r²SCAN+rVV10 predicts that (Zn_Mg)_1 in wurtzite MgO, 16-f.u. cell (stress-free, space group Amm2) (remark: not checked against measurements; the wurtzite cell's phonons weren't tested) has a shortest lattice constant of 3.471 Å, a middle lattice constant of 3.471 Å, a longest lattice constant of 4.180 Å, a volume per formula unit of 21.80 Å³ and a largest displacement from an ideal site of 0.48 Å.

r²SCAN+rVV10 gives an anatase TiO2 supercell of 16 formula units with 1 Nd and 1 Ta substituting for Ti (lowest arrangement found, stress-free, space group P1) (remark: not checked against measurements) a shortest lattice constant of 3.782 Å, a middle lattice constant of 3.808 Å, a longest lattice constant of 9.921 Å, a volume per formula unit of 35.71 Å³ and a largest displacement from an ideal site of 0.72 Å.